{"compound": "SmTi4N6", "space_group": "Cmcm, No. 63", "method": "DFT-r2SCAN", "volume [Å³ per atom]": 10.7}
{"compound": "CaCdSi2P4", "space_group": "I-4, No. 82", "method": "r2SCANh, of the electrons alone, at long wavelengths", "birefringence": 0.193, "refractive index": 2.979}
{"compound": "ZnAlON", "space_group": "Pmn21, No. 31", "method": "DFT-r2SCAN", "electronic permittivity by r2SCAN": 4.10}
{"compound": "AgHg2GaTe4", "space_group": "I-42m, No. 121", "method": "DFT-HSE06", "magnetic moment [μB per atom]": 0.00}